Q: What does r²SCAN+rVV10 give for intermetallic BaCaRhGa (space group R3m)?
A: The unsigned quadrupole coupling constant (QCC) of Ca is 0.329 MHz, the frequency of the uppermost Ca NQR line is 0.070 MHz, the V_zz at the Rh nucleus is 4.98 ×10²¹ V/m², the Rh quadrupolar asymmetry parameter η_Q is 0.00, the V_zz at the Ga nucleus is 10.7 ×10²¹ V/m² and the Ga quadrupolar asymmetry parameter η_Q is 0.00.

Q: What does DFT-r2SCAN give for ScTaP2 (scandium tantalum phosphide) (space group R3m)?
A: The unsigned quadrupole coupling constant (QCC) of Ta is 1004 MHz and the frequency of the uppermost Ta NQR line is 215 MHz.

Task: estimate the r²SCAN+rVV10 result for OsCsOBr4 (space group C2/m).
Answer: unsigned quadrupole coupling constant (QCC) of O 3.30 MHz and frequency of the uppermost O NQR line 0.985 MHz

Q: What does DFT-r2SCAN give for Ca2NiRh4B4 (calcium nickel rhodium boride) (space group Fmmm)?
A: The unsigned quadrupole coupling constant (QCC) of Ni is 8.00 MHz, the frequency of the uppermost Ni NQR line is 4.09 MHz, the V_zz at the B nucleus is 0.77 ×10²¹ V/m², the B quadrupolar asymmetry parameter η_Q is 0.64, the unsigned quadrupole coupling constant (QCC) of B is 0.752 MHz and the frequency of the uppermost B NQR line is 0.401 MHz.

Task: estimate the DFT-r2SCAN result for Ca2LaRh9 (space group R-3m).
Answer: unsigned quadrupole coupling constant (QCC) of La 37.5 MHz and frequency of the uppermost La NQR line 8.03 MHz

Q: What does r²SCAN+rVV10 give for C2H8NCl (space group P2_1/m)?
A: The unsigned quadrupole coupling constant (QCC) of Cl is 5.90 MHz and the frequency of the uppermost Cl NQR line is 3.08 MHz.

Q: What does r²SCAN+rVV10 give for C15H8Cl5NO (space group P-1)?
A: The unsigned quadrupole coupling constant (QCC) of N is 4.01 MHz and the frequency of the uppermost N NQR line is 3.10 MHz.

Q: What does DFT-r2SCAN give for CuInF6 (copper indium fluoride) (space group R-3)?
A: The unsigned quadrupole coupling constant (QCC) of In is 17.0 MHz, the frequency of the uppermost In NQR line is 2.83 MHz, the V_zz at the F nucleus is 15.6 ×10²¹ V/m² and the F quadrupolar asymmetry parameter η_Q is 0.35.

Q: What does DFT-r2SCAN give for intermetallic La2Co2Cu (space group Immm)?
A: The unsigned quadrupole coupling constant (QCC) of Co is 28.2 MHz, the frequency of the uppermost Co NQR line is 5.90 MHz, the V_zz at the Cu nucleus is -7.82 ×10²¹ V/m², the Cu quadrupolar asymmetry parameter η_Q is 0.10, the unsigned quadrupole coupling constant (QCC) of Cu is 41.6 MHz and the frequency of the uppermost Cu NQR line is 20.8 MHz.

Task: estimate the DFT-r2SCAN result for intermetallic CoPt9Zn2 (space group P4/mmm).
Answer: unsigned quadrupole coupling constant (QCC) of Zn 0.289 MHz and frequency of the uppermost Zn NQR line 0.087 MHz

Task: estimate the DFT-r2SCAN result for Mg2ZrPd3 (space group P4/mmm).
Answer: unsigned quadrupole coupling constant (QCC) of Zr 19.9 MHz and frequency of the uppermost Zr NQR line 5.98 MHz

Q: What does DFT-r2SCAN give for intermetallic Ba2CuZn3Sn4 (space group P-4m2)?
A: The unsigned quadrupole coupling constant (QCC) of Cu is 7.38 MHz and the frequency of the uppermost Cu NQR line is 3.69 MHz.

Task: estimate the DFT-r2SCAN result for NaLuPdO3 (sodium lutetium palladium oxide) (space group C2/m).
Answer: unsigned quadrupole coupling constant (QCC) of Lu 1476 MHz and frequency of the uppermost Lu NQR line 310 MHz

Task: estimate the DFT-r2SCAN result for ScCrAs2 (scandium chromium arsenide) (space group R-3m).
Answer: unsigned quadrupole coupling constant (QCC) of Cr 6.06 MHz, frequency of the uppermost Cr NQR line 3.03 MHz, V_zz at the As nucleus 1.12 ×10²¹ V/m², As quadrupolar asymmetry parameter η_Q 0.00, unsigned quadrupole coupling constant (QCC) of As 8.42 MHz and frequency of the uppermost As NQR line 4.21 MHz

Q: What does r²SCAN+U give for Li2CrVO4 (lithium chromium vanadium oxide) (space group P2/m)?
A: The unsigned quadrupole coupling constant (QCC) of V is 8.51 MHz and the frequency of the uppermost V NQR line is 1.65 MHz.

Task: estimate the DFT-r2SCAN result for intermetallic Cu6Ga (space group R-3).
Answer: unsigned quadrupole coupling constant (QCC) of Ga 9.32 MHz and frequency of the uppermost Ga NQR line 4.66 MHz